Within r²SCAN+rVV10, monoclinic (P21/c) ZrO2 with Nb on 3.12% of the cation sites and N on 1.56% of the anion sites (stress-free, one quasi-random Zr31NbO63N cell) is found to have an effective coordination number of Nb of 6.3, a mean bond length of Nb of 2.058 Å, an effective coordination number of Zr of 6.7, a mean bond length of Zr of 2.142 Å, an effective coordination number of O of 3.4 and a mean bond length of O of 2.140 Å. Within r²SCAN+rVV10, monoclinic (P21/c) HfO2 with Nb on 3.12% of the cation sites and N on 1.56% of the anion sites (stress-free, one quasi-random Hf31NbO63N cell) is found to have an effective coordination number of Nb of 6.3, a mean bond length of Nb of 2.056 Å, an effective coordination number of Hf of 6.7, a mean bond length of Hf of 2.126 Å, an effective coordination number of O of 3.4 and a mean bond length of O of 2.125 Å. Nb- and N-doped o-ZrO2 (Pca2₁), Nb on 12.5% of cation sites and N on 6.25% of anion sites (fully relaxed, single Zr28Nb4O60N4 SQS) was studied in r²SCAN+rVV10, where its effective coordination number of Nb equals 6.4, its mean bond length of Nb equals 2.068 Å, its effective coordination number of Zr equals 6.7, its mean bond length of Zr equals 2.147 Å, its effective coordination number of O equals 3.3 and its mean bond length of O equals 2.136 Å. polar orthorhombic Hf0.5Zr0.5O2 (space group Pca2_1) with 12.5% of the cations replaced by Y and 12.5% by Nb (fully relaxed, single Hf12Zr12Y4Nb4O64 SQS) was studied in r²SCAN+rVV10, where its effective coordination number of Nb equals 6.3, its mean bond length of Nb equals 2.036 Å, its effective coordination number of O equals 3.3 and its mean bond length of O equals 2.130 Å. antipolar Pbca HfO2 co-doped with 12.5% Nb on the cation sublattice and 6.25% N on the anion sublattice (fully relaxed, single Hf28Nb4O60N4 SQS) was studied in r²SCAN+rVV10, where its effective coordination number of Nb equals 6.4, its mean bond length of Nb equals 2.071 Å, its effective coordination number of Hf equals 6.8, its mean bond length of Hf equals 2.134 Å, its effective coordination number of O equals 3.4 and its mean bond length of O equals 2.128 Å. monoclinic (P21/c) Hf0.5Zr0.5O2 with Gd on 12.5% of the cation sites and Nb on 12.5% of the cation sites (stress-free, one quasi-random Hf12Zr12Gd4Nb4O64 cell) was studied in r²SCAN+rVV10, where its effective coordination number of Nb equals 6.3, its mean bond length of Nb equals 2.042 Å, its effective coordination number of O equals 3.3 and its mean bond length of O equals 2.133 Å. In-Nb co-doped m-Hf0.5Zr0.5O2 (P21/c), 12.5 cat% In and 12.5 cat% Nb (fully relaxed, single Hf12Zr12In4Nb4O64 SQS) was studied in r²SCAN+rVV10, where its effective coordination number of Nb equals 6.4, its mean bond length of Nb equals 2.039 Å, its effective coordination number of O equals 3.4 and its mean bond length of O equals 2.124 Å. Within r²SCAN+rVV10, Sc-Nb co-doped m-Hf0.5Zr0.5O2 (P21/c), 12.5 cat% Sc and 12.5 cat% Nb (fully relaxed, single Hf12Zr12Sc4Nb4O64 SQS) is found to have an effective coordination number of Nb of 6.5, a mean bond length of Nb of 2.040 Å, an effective coordination number of O of 3.4 and a mean bond length of O of 2.119 Å. Within r²SCAN+rVV10, Lu/Nb co-doped tetragonal Hf0.5Zr0.5O2 (P42/nmc) with 12.5% Lu and 12.5% Nb on the cation sites (fully relaxed, single Hf12Zr12Lu4Nb4O64 SQS) is found to have an effective coordination number of Nb of 4.3, a mean bond length of Nb of 1.916 Å, an effective coordination number of O of 3.1 and a mean bond length of O of 2.125 Å. Ba/Nb co-doped tetragonal HfO2 (P42/nmc) with 3.12% Ba and 6.25% Nb on the cation sites (fully relaxed, single Hf29Nb2BaO64 SQS) was studied in r²SCAN+rVV10 (remark: the tetragonal cell is distorted, and is tetragonal only on average), where its effective coordination number of Nb equals 5.4, its mean bond length of Nb equals 1.971 Å, its effective coordination number of Hf equals 6.7, its mean bond length of Hf equals 2.139 Å, its effective coordination number of Ba equals 7.9 and its mean bond length of Ba equals 2.523 Å.